First-principles data

crystal  space group  case  theory  remark  result
HfBe₂  P6/mmm  -  LAK  not checked against measurements; the lattice has imaginary phonons at 295 K in one or more functionals  (ρ₀λ)_a, constant mean free path 10.0 ×10⁻¹⁶ Ω m²; ρλ along the c axis at constant λ 7.25 ×10⁻¹⁶ Ω m²; direction-averaged ρ₀λ product (constant mean free path approximation) 8.89 ×10⁻¹⁶ Ω m²
Ba₂BiSb₂  Immm  r2SCAN-relaxed structure, a < b < c  r²SCAN + SOC  without dispersion, so weakly bound layers or chains may lie too far apart  (ρ₀λ)_a, constant mean free path 41.5 ×10⁻¹⁶ Ω m²; (ρ₀λ)_b, constant mean free path 14.5 ×10⁻¹⁶ Ω m²; ρλ along the c axis at constant λ 259 ×10⁻¹⁶ Ω m²; resistivity scaling figure of merit ρλ (constant-λ approximation, from orientation-averaged σ) 31.0 ×10⁻¹⁶ Ω m²
Hf₂Hg  I4/mmm  DFT-r2SCAN optimised crystal structure  HSE06  the lattice has imaginary phonons at 295 K in one or more functionals  (ρ₀λ)_a, constant mean free path 13.0 ×10⁻¹⁶ Ω m²; ρλ along the c axis at constant λ 41.5 ×10⁻¹⁶ Ω m²; resistivity scaling figure of merit ρλ (constant-λ approximation, from orientation-averaged σ) 16.8 ×10⁻¹⁶ Ω m²
Ta₄N₅  I4/m  DFT-r2SCAN optimised crystal structure  r²SCAN  -  (ρ₀λ)_a, constant mean free path 37.9 ×10⁻¹⁶ Ω m²; ρλ along the c axis at constant λ 7.17 ×10⁻¹⁶ Ω m²; resistivity scaling figure of merit ρλ (constant-λ approximation, from orientation-averaged σ) 15.6 ×10⁻¹⁶ Ω m²
A15 Mo₃Pt  Pm-3n  DFT-r2SCAN optimised crystal structure  r²SCAN  the lattice has imaginary phonons at 295 K in one or more functionals  ρλ at constant λ 9.41 ×10⁻¹⁶ Ω m²
Au₂InGa₂  P6₃/mmc  -  LAK  not checked against measurements  (ρ₀λ)_a, constant mean free path 10.5 ×10⁻¹⁶ Ω m²; ρλ along the c axis at constant λ 20.4 ×10⁻¹⁶ Ω m²; direction-averaged ρ₀λ product (constant mean free path approximation) 12.5 ×10⁻¹⁶ Ω m²
Nb₂SnC MAX phase  -  -  PBEsol  not checked against measurements  (ρ₀λ)_a, constant mean free path 9.38 ×10⁻¹⁶ Ω m²; ρλ along the c axis at constant λ 17.3 ×10⁻¹⁶ Ω m²; direction-averaged ρ₀λ product (constant mean free path approximation) 11.1 ×10⁻¹⁶ Ω m²
SrNb₄O₆  P4/mmm  DFT-r2SCAN optimised crystal structure  PBEsol  -  (ρ₀λ)_a, constant mean free path 16.7 ×10⁻¹⁶ Ω m²; ρλ along the c axis at constant λ 375 ×10⁻¹⁶ Ω m²; resistivity scaling figure of merit ρλ (constant-λ approximation, from orientation-averaged σ) 24.6 ×10⁻¹⁶ Ω m²
La₂Ni₂In  P4/mbm  DFT-r2SCAN optimised crystal structure  PBEsol  -  (ρ₀λ)_a, constant mean free path 17.9 ×10⁻¹⁶ Ω m²; ρλ along the c axis at constant λ 13.5 ×10⁻¹⁶ Ω m²; resistivity scaling figure of merit ρλ (constant-λ approximation, from orientation-averaged σ) 16.1 ×10⁻¹⁶ Ω m²
YRuSi  Pnma  relaxed using the r2SCAN functional, b the shortest axis and c the longest  PBEsol  -  (ρ₀λ)_a, constant mean free path 29.3 ×10⁻¹⁶ Ω m²; (ρ₀λ)_b, constant mean free path 11.9 ×10⁻¹⁶ Ω m²; ρλ along the c axis at constant λ 16.6 ×10⁻¹⁶ Ω m²; resistivity scaling figure of merit ρλ (constant-λ approximation, from orientation-averaged σ) 16.8 ×10⁻¹⁶ Ω m²
MgRh₆As₄  P-6m2  DFT-r2SCAN optimised crystal structure  LAK  -  (ρ₀λ)_a, constant mean free path 23.2 ×10⁻¹⁶ Ω m²; ρλ along the c axis at constant λ 21.7 ×10⁻¹⁶ Ω m²; resistivity scaling figure of merit ρλ (constant-λ approximation, from orientation-averaged σ) 22.7 ×10⁻¹⁶ Ω m²
PdGa₅  I4/mcm  DFT-r2SCAN optimised crystal structure  r²SCAN  -  (ρ₀λ)_a, constant mean free path 29.5 ×10⁻¹⁶ Ω m²; ρλ along the c axis at constant λ 10.9 ×10⁻¹⁶ Ω m²; resistivity scaling figure of merit ρλ (constant-λ approximation, from orientation-averaged σ) 18.8 ×10⁻¹⁶ Ω m²
Nb₇As₄  C2/m  r2SCAN-optimized geometry with lattice parameters b < c < a  LAK  -  resistivity scaling figure of merit ρλ (constant-λ approximation, from orientation-averaged σ) 22.2 ×10⁻¹⁶ Ω m²
LiPt₂  Fd-3m  DFT-r2SCAN optimised crystal structure  PBEsol  -  ρλ at constant λ 12.7 ×10⁻¹⁶ Ω m²
Nb₂B₃  Cmcm  -  r²SCAN  not checked against measurements  (ρ₀λ)_a, constant mean free path 10.8 ×10⁻¹⁶ Ω m²; (ρ₀λ)_b, constant mean free path 14.5 ×10⁻¹⁶ Ω m²; ρλ along the c axis at constant λ 8.62 ×10⁻¹⁶ Ω m²; direction-averaged ρ₀λ product (constant mean free path approximation) 10.8 ×10⁻¹⁶ Ω m²
TaRh₂  Pnma  relaxed using the r2SCAN functional, b the shortest axis and c the longest  HSE06  -  (ρ₀λ)_a, constant mean free path 35.1 ×10⁻¹⁶ Ω m²; (ρ₀λ)_b, constant mean free path 28.6 ×10⁻¹⁶ Ω m²; ρλ along the c axis at constant λ 20.6 ×10⁻¹⁶ Ω m²; resistivity scaling figure of merit ρλ (constant-λ approximation, from orientation-averaged σ) 26.8 ×10⁻¹⁶ Ω m²